We ran r2SCAN on r2SCAN+rVV10 geometries on a C atom (bonded to 2 H, C and S) of intact adsorbed BuSH on CoSi2(111) (bare, Si-Co-Si termination) (surface concentration Γ = 0.91 nm⁻²) and found that its Bader atomic charge q(C) in the electronic ground state is -0.10 e, its C Bader charge (core-hole state, incl. hole charge) is -1.06 e and its adsorbate Bader electron gain in the core-hole state (overstates charge transfer) is 0.56.
We ran rev-vdW-DF2//r2SCAN+rVV10 on the reaction BuPO3H2 → O2P(OH)Bu* + H* (by O-H scission; BuPO3H2 = butylphosphonic acid) on bare Cu(111) (1.48 nm² cell) (remark: r2SCAN+rVV10 missed its lab check on barriers) and found that its activation barrier relative to the adsorbed state is 0.70 eV and its ΔETS (vs. separated reactants) is -0.33 eV.
When the reaction [C7H17NO2Si]H* + Ru(EtCp)2 → [C7H17NO2Si]Ru(EtCp)* + EtCpH (Ru(EtCp)2 = bis(ethylcyclopentadienyl)ruthenium) at a full inhibitor layer of (3-aminopropyl)triethoxysilane (bound by APTES + H* → SiC7H18NO2* + C2H6O; 1.4 per nm²), less one molecule per cell, on amorphous SiO2 with 4.1×10¹⁴ OH/cm² (supercell area of 1.45 nm²) is calculated with r2SCAN+rVV10 (remark: not checked against measurements; an unconfirmed saddle; one patch of a glass that a learned potential made; the slab has a lower form), the ΔETS (vs. separated reactants) is 1.79 eV and the activation barrier relative to the adsorbed state is 3.00 eV.
We ran RPBE//rev-vdW-DF2 on surface dissociation of SiO* to O* + Si* on Mo(110) precovered by silicon (16.9 atoms nm⁻²) (A = 1.12 nm²) (remark: the surface itself rearranges; the layer rearranges into a higher form than its reference, and a lower one may exist; the barrier may be too high, as the path starts above the reactants' lowest state) and found that its transition-state energy relative to the separately adsorbed products is 0.88 eV.
When the gas-phase ion-pair formation e⁻ + AlH2(iPr) → AlH2⁻ + iPr⁺ + e⁻ is calculated with ωB97M-V//ωB97X-D3(BJ) (remark: not checked against measurements), the minimum energy thermochemically required for the reaction at 0 K is 9.22 eV.
When CH3OH adsorbed on N-terminated ε-TaN(10-11) is calculated with optB88-vdW//rev-vdW-DF2 (remark: the same calculation in rev-vdW-DF2 missed its lab check), the adsorption energy E_ads (negative = bound) is -1.54 eV and the ΔE_form with CH4, H2O and H2 gases as the energy reference is -0.39 eV.
When the reaction Y(NMe2)* + 2 F* → Y vacancy + YF2(NMe2)(g) at a top Y atom (originally bonded to 8 F) on YF3(010) (1.66 nm² cell) is calculated with ωB97M-V//r2SCAN+rVV10 (remark: not checked against measurements), the E_des of the etch product is 6.64 eV.
We ran TASK on O interstitial near the amorphous Al2O3/amorphous InGa3Zn2O8 interface (1.2 Å into the amorphous Al2O3 from interface 2, bonded to 1 Ga + 1 O + 1 Zn at charge +2, bonded to 2 Al + 1 Zn at charge -2) (remark: one site in one model; one charge is only metastable; the glass itself may hold the carrier; its depth differs with its charge; the same calculation in HSE06 missed its lab check) and found that its Fermi level above the amorphous InGa3Zn2O8 VBM at which charge states +2 and +1 have equal formation energy is -0.74 eV.